Computed values

Nb₂V₄Zn₃N₃ in C2/c was studied in r²SCAN, where its electrons per atom (filled shells, Nb 4d) equals 4.2, its band centre from the Fermi level (filled shells, Nb 4d) equals -2.75 eV, its electrons per atom (filled shells, V 3d) equals 3.8, its band centre from the Fermi level (filled shells, V 3d) equals -2.66 eV, its electrons per atom (filled shells, Zn 3d) equals 9.9 and its band centre from the Fermi level (filled shells, Zn 3d) equals -7.47 eV.

Within r²SCAN, In₁₅Sn₄Bi in P4/mmm is found to have an electrons per atom (filled shells, In 5s) of 1.4, a band centre from the Fermi level (filled shells, In 5s) of -4.43 eV, an electrons per atom (filled shells, In 5p) of 1.7, a band centre from the Fermi level (filled shells, In 5p) of -3.77 eV, an electrons per atom (filled shells, Sn 5s) of 1.6 and a band centre from the Fermi level (filled shells, Sn 5s) of -6.50 eV.

NaAgGa₂O₄ in I-4 was studied in r²SCAN, where its electrons per atom (filled shells, O 2p) equals 5.0 and its band centre from the valence band top (filled shells, O 2p) equals -2.94 eV.

MgTiPtZn in F-43m was studied in r²SCAN, where its electrons per atom (filled shells, Ti 3d) equals 3.3, its band centre from the valence band top (filled shells, Ti 3d) equals -1.47 eV, its electrons per atom (filled shells, Pt 5d) equals 9.0, its band centre from the valence band top (filled shells, Pt 5d) equals -3.65 eV, its electrons per atom (filled shells, Zn 3d) equals 10 and its band centre from the valence band top (filled shells, Zn 3d) equals -7.04 eV.

Zn3MnO4 in I-42m was studied in r2SCAN+U, where its electrons per atom (filled shells, Zn 3d) equals 9.9, its band centre from the valence band top (filled shells, Zn 3d) equals -5.22 eV, its electrons per atom (filled shells, Mn 3d) equals 5.2, its band centre from the valence band top (filled shells, Mn 3d) equals -2.24 eV, its electrons per atom (filled shells, O 2p) equals 5.4 and its band centre from the valence band top (filled shells, O 2p) equals -3.63 eV.

Within r²SCAN, YScZn₄ in F-43m is found to have an electrons per atom (filled shells, Y 4d) of 2.8, a band centre from the Fermi level (filled shells, Y 4d) of -2.08 eV, an electrons per atom (filled shells, Sc 3d) of 2.1, a band centre from the Fermi level (filled shells, Sc 3d) of -1.40 eV, an electrons per atom (filled shells, Zn 3d) of 10 and a band centre from the Fermi level (filled shells, Zn 3d) of -7.43 eV.

NiP₂O₆ (nickel metaphosphate) in C2/c was studied in r2SCAN+U, where its electrons per atom (filled shells, Ni 3d) equals 8.2, its band centre from the valence band top (filled shells, Ni 3d) equals -1.92 eV, its electrons per atom (filled shells, P 3p) equals 1.1, its band centre from the valence band top (filled shells, P 3p) equals -6.12 eV, its electrons per atom (filled shells, O 2p) equals 5.1 and its band centre from the valence band top (filled shells, O 2p) equals -3.33 eV.

TaW in Cm was studied in r²SCAN, where its electrons per atom (filled shells, Ta 5d) equals 4.0, its band centre from the Fermi level (filled shells, Ta 5d) equals -2.07 eV, its electrons per atom (filled shells, W 5d) equals 5.0 and its band centre from the Fermi level (filled shells, W 5d) equals -2.21 eV.

C₁₃H₁₆ClN₅O₃PtS in P-1 was studied in r2SCAN+rVV10, where its electrons per atom (filled shells, Cl 3p) equals 5.5 and its band centre from the valence band top (filled shells, Cl 3p) equals -2.23 eV.

Within r²SCAN, MoPd₅Zn₄ in P4/mmm is found to have an electrons per atom (filled shells, Mo 4d) of 5.2, a band centre from the Fermi level (filled shells, Mo 4d) of -2.46 eV, an electrons per atom (filled shells, Pd 4d) of 9.5, a band centre from the Fermi level (filled shells, Pd 4d) of -3.40 eV, an electrons per atom (filled shells, Zn 3d) of 10 and a band centre from the Fermi level (filled shells, Zn 3d) of -7.49 eV.

Within r²SCAN, La₂PdAu₃Si₄ in P-4m2 is found to have an electrons per atom (filled shells, Au 5d) of 9.5, a band centre from the Fermi level (filled shells, Au 5d) of -5.94 eV, an electrons per atom (filled shells, Si 3p) of 2.9 and a band centre from the Fermi level (filled shells, Si 3p) of -3.64 eV.

Within r2SCAN+rVV10, BaZn2Sb2 in Pnma is found to have an electrons per atom (filled shells, Ba 5p) of 6.0, a band centre from the valence band top (filled shells, Ba 5p) of -14.32 eV, an electrons per atom (filled shells, Zn 3d) of 10, a band centre from the valence band top (filled shells, Zn 3d) of -7.82 eV, an electrons per atom (filled shells, Sb 5s) of 1.8 and a band centre from the valence band top (filled shells, Sb 5s) of -9.68 eV.